Simulation summary

Formula  System  Functional  Remark  C_Q(¹¹⁵In) [MHz]
amorphous InGaZnO4 of low density (5.24 g/cm³)  In atom (bonded to 5 O; 3.85 Å from the defect) at an O vacancy holding two H (charge +2; as one H on metal and a hydroxyl; the missing O was bonded to 2 In and 2 Zn; nearest metals Zn at 1.9 Å, Zn at 2.0 Å, In at 2.3 Å, In at 2.7 Å and Ga at 3.5 Å)  HSE06 on r²SCAN geometries  such values missed their lab check, which had only other elements; a learned potential made the glass; the sign means little, as η is near 1  257